DFT results

With r²SCAN, we obtain for a Zn atom (bonded to 4 O; 3.15 Å from the defect) at an O vacancy holding two H (charge 0; as two H on metals; the missing O was bonded to 3 In and 1 Zn; nearest metals In at 1.8 Å, Zn at 2.0 Å, In at 2.2 Å, In at 2.6 Å and Ga at 3.5 Å) in amorphous InGaZnO$_4$ (remark: such values missed their lab check; a learned potential made the glass; includes a lasting rearrangement of the glass; the sign means little, as η is near 1) a quadrupole coupling C_Q of ⁶⁷Zn of -15.3 MHz and a field-gradient asymmetry η of 0.99.